Crystal & Space group & Case & Functional & Density of states within about 0.4 eV of the Fermi level [states/eV per atom] \\
\hline
tantalum monoarsenide & P$\bar{6}$m2, hexagonal & substitutional carbon impurity at the arsenic site (C$_\text{As}$), +1.5% equibiaxial strain parallel to (0001), C doping level 25% & DFT-LDA & 0.465 \\